Computed values

Compound; Symmetry; Case; Functional; Remark; Result
RbKAg2Te2; P-3m1; Pb replacing Ag, substituted fraction x = 1/8; DFT-HSE06; -; "computed largest energy gap near the Fermi level 0.500 eV; computed E_LUMO − E_HOMO 0.500 eV; cell spin magnetic moment 1 μ_B; maximum site-projected spin moment 0.350 μ_B"
NbSe2IBr; P-1; Te replacing I, substituted fraction x = 1/6; MN15-L; doubtful; computed largest energy gap near the Fermi level 0.825 eV
LiTiIrSi; F-43m; Mg replacing Li, substituted fraction x = 1/16; optB86b-vdW; -; "computed largest energy gap near the Fermi level 0.976 eV; computed E_LUMO − E_HOMO 0.000 eV"
In3GaSeS3; Pm; -; DFT-HSE06; -; "computed largest energy gap near the Fermi level 2.511 eV; computed E_LUMO − E_HOMO 2.511 eV"
Rb2PdO2; Cmc2_1; K replacing Rb (4-fold site), substituted fraction x = 1/12; DFT (LDA); -; "computed largest energy gap near the Fermi level 1.184 eV; computed E_LUMO − E_HOMO 1.184 eV"
Tl2InBiBr6; R3; neutral O interstitial, cell size N_atoms = 30; DFT-HSE06; -; "computed largest energy gap near the Fermi level 1.909 eV; computed E_LUMO − E_HOMO 1.909 eV"
BeCdGe2P4; I-4; Hg replacing Cd, substituted fraction x = 1/5; TASK; -; "computed largest energy gap near the Fermi level 1.578 eV; computed E_LUMO − E_HOMO 1.578 eV"
FrNa2Cu3P2; R-3m; Rb replacing Fr, substituted fraction x = 1/4; DSH; -; "computed largest energy gap near the Fermi level 1.730 eV; computed E_LUMO − E_HOMO 1.730 eV"
LiSc2NbO6; R3; neutral missing Nb atom, cell size N_atoms = 40; DFT-PBEsol; -; "computed largest energy gap near the Fermi level 3.182 eV; computed E_LUMO − E_HOMO 0.053 eV"
Li2MnBr4; Cmmm; Cl replacing Br (5-fold site), substituted fraction x = 1/16; DSH; -; "computed largest energy gap near the Fermi level 6.367 eV; computed E_LUMO − E_HOMO 6.367 eV; cell spin magnetic moment 20 μ_B; maximum site-projected spin moment 4.750 μ_B"
SrLaAgSTe2; Cmcm; Sb replacing Te, substituted fraction x = 1/12; DFT-HSE06; doubtful; "computed largest energy gap near the Fermi level 0.769 eV; cell spin magnetic moment 1 μ_B; maximum site-projected spin moment 0.359 μ_B"
Rb3AuI2; I4/mmm; -; DFT-PBEsol; -; "computed largest energy gap near the Fermi level 2.991 eV; computed E_LUMO − E_HOMO 2.991 eV"